First-principles data

Compound	Method	Energy relative to the Pca21 structure [meV/atom]
baddeleyite-type HfO₂	GGA-PBEsol	-21.43
t-ZrO₂	MACE-MPA-0 (machine-learned potential)	18.70